Computed values

| Formula | Space group | System | Method | Work function Φ [eV] |
|---|---|---|---|---|
| PdNiGe | P4/nmm | (001) surface, 18.6 Å film | PBE | 4.34 |